DFT results

According to r2SCAN+U, molybdenum(III) fluoride (MoF3) in Pm-3m, cubic has an electron occupation of the 4d subshell per molybdenum atom of 3.8, a mean energy of the filled molybdenum 4d states measured from the valence band edge of -2.36 eV, an electron occupation of the 2p subshell per fluorine atom of 5.6 and a mean energy of the filled fluorine 2p states measured from the valence band edge of -4.54 eV. At the r²SCAN level, AuNiMg2 in P4/mmm, tetragonal shows an electron occupation of the 3d subshell per nickel atom of 9.1, a mean energy of the filled nickel 3d states measured from the Fermi level of -1.64 eV, an electron occupation of the 5d subshell per gold atom of 9.8 and a mean energy of the filled gold 5d states measured from the Fermi level of -5.15 eV. According to r2SCAN+rVV10, BaSr2As2 in P-3m1 has an electron occupation of the 5p subshell per barium atom of 6.0, a mean energy of the filled barium 5p states measured from the valence band edge of -12.85 eV, an electron occupation of the 4s subshell per arsenic atom of 1.8, a mean energy of the filled arsenic 4s states measured from the valence band edge of -8.68 eV, an electron occupation of the 4p subshell per arsenic atom of 5.0 and a mean energy of the filled arsenic 4p states measured from the valence band edge of -0.62 eV. At the r²SCAN level, Ce2CaPN5 in I4/mcm, tetragonal shows an electron occupation of the 2p subshell per nitrogen atom of 4.1 and a mean energy of the filled nitrogen 2p states measured from the valence band edge of -2.80 eV. According to r²SCAN, Ba3ZrTa4O15 in P4/mbm has an electron occupation of the 2p subshell per oxygen atom of 5.0 and a mean energy of the filled oxygen 2p states measured from the valence band edge of -2.49 eV. According to r²SCAN, Pt6PdCaSr2B2 in R-3m, rhombohedral has an electron occupation of the 4d subshell per palladium atom of 9.5, a mean energy of the filled palladium 4d states measured from the Fermi level of -2.59 eV, an electron occupation of the 5d subshell per platinum atom of 9.0, a mean energy of the filled platinum 5d states measured from the Fermi level of -3.70 eV, an electron occupation of the 2p subshell per boron atom of 2.6 and a mean energy of the filled boron 2p states measured from the Fermi level of -5.38 eV. According to r²SCAN, Al8TaSc3 in R3m, rhombohedral has an electron occupation of the 3d subshell per scandium atom of 1.9, a mean energy of the filled scandium 3d states measured from the Fermi level of -1.61 eV, an electron occupation of the 5d subshell per tantalum atom of 4.1, a mean energy of the filled tantalum 5d states measured from the Fermi level of -1.78 eV, an electron occupation of the 3p subshell per aluminum atom of 2.4 and a mean energy of the filled aluminum 3p states measured from the Fermi level of -3.77 eV. At the r²SCAN level, BiF4 in I41/amd, tetragonal shows an electron occupation of the 6s subshell per bismuth atom of 1.5, a mean energy of the filled bismuth 6s states measured from the Fermi level of -8.34 eV, an electron occupation of the 6p subshell per bismuth atom of 0.9, a mean energy of the filled bismuth 6p states measured from the Fermi level of -5.11 eV, an electron occupation of the 2p subshell per fluorine atom of 5.5 and a mean energy of the filled fluorine 2p states measured from the Fermi level of -3.39 eV.